Crystal & Space group & Theory & Result \\
\hline
Ba$_{5}$Ga$_{6}$O$_{14}$ & #36 & Boltzmann equation in r2SCAN & wave-like tunneling fraction of the lattice thermal conductivity at room temperature from the Boltzmann transport equation with r2SCAN 23.04 %; mean relative phonon linewidth at room temperature (r2SCAN) 2.5 % \\
Al4SnSb2Te & I-42m & Boltzmann equation in r2SCAN+rVV10 & wave-like tunneling fraction of the lattice thermal conductivity at room temperature from the Boltzmann transport equation with r2SCAN 0.52 %; max-to-min anisotropy ratio of the phonon thermal conductivity at room temperature from r²SCAN BTE calculations 1.14; r2SCAN BTE phonon thermal conductivity κ$_{ph}$ in the direction of poorest heat conduction at room temperature 24.74 W m⁻¹ K⁻¹; average frequency-normalised phonon broadening at room temperature from r2SCAN including dispersion interactions 0.4 %; orientation-averaged phonon thermal conductivity at room temperature from r²SCAN Boltzmann transport calculations 27.04 W m⁻¹ K⁻¹ \\
CdAl$_{4}$O$_{7}$ & #15 & Boltzmann equation in r2SCAN & wave-like tunneling fraction of the lattice thermal conductivity at room temperature from the Boltzmann transport equation with r2SCAN 6.98 %; max-to-min anisotropy ratio of the phonon thermal conductivity at room temperature from r²SCAN BTE calculations 1.40; r2SCAN BTE phonon thermal conductivity κ$_{ph}$ in the direction of poorest heat conduction at room temperature 7.43 W m⁻¹ K⁻¹; mean relative phonon linewidth at room temperature (r2SCAN) 1.2 %; directionally averaged lattice contribution to the thermal conductivity at room temperature (DFT, r2SCAN) 8.43 W m⁻¹ K⁻¹ \\
InCr(BO3)2 & R-3 & Boltzmann equation in r2SCAN & wave-like tunneling fraction of the lattice thermal conductivity at room temperature from the Boltzmann transport equation with r2SCAN 1.17 %; mean fractional phonon linewidth at room temperature from r²SCAN Boltzmann transport calculations 0.72 % \\